Simulation summary

reactant complex of the gas-phase oxygen transfer WCp2 + N2O → WOCp2 + N2, triplet by ωB97X-D3(BJ) -> N–O distance (bond broken in the reaction) 1.18 Å, N–O Mayer BO (bond cleaved in the reaction) 1.71, W–O distance (bond formed in the reaction) 4.23 Å, W–O Mayer BO (bond made in the reaction) 0.00
substitutionally Sb-doped MgZnO₂ (Pmc21, 6.25% of Mg sites, 1.3×10²¹ cm⁻³), ordered alloy, periodic array of neutral dopants, at the undoped r2SCAN lattice, site symmetry m, no spin-orbit coupling by HSE06 on r²SCAN geometries (remark: not checked against measurements) -> theoretical Eg (undoped host) 3.844 eV
In₂O₃ in the amorphous state, In atom (bonded to 6 O; 3.41 Å from the defect) at an O vacancy (charge 0; the missing O was bonded to 4 In; nearest metals In at 2.0 Å, In at 2.1 Å, In at 2.3 Å, In at 2.8 Å and In at 3.4 Å) by r²SCAN (remark: such values missed their lab check, which had only other elements; a learned potential made the glass; the structure isn't a minimum in HSE06; it may ionize in a larger cell) -> QCC C_Q for In-115 -179 MHz, electric-field-gradient (EFG) asymmetry η 0.84
amorphous Ga-Zn oxide (Ga:Zn = 2:1), Zn atom (bonded to 6 O; 3.59 Å from the defect) at interstitial H (charge -1; as a hydroxyl; nearest metals Ga at 2.4 Å, Ga at 2.6 Å, Ga at 2.8 Å, Ga at 2.9 Å and Ga at 3.1 Å) by LAK on r²SCAN geometries (remark: such values missed their lab check; a learned potential made the glass; metals trap two of the electrons) -> ⁶⁷Zn quadrupolar coupling constant C_Q -14.9 MHz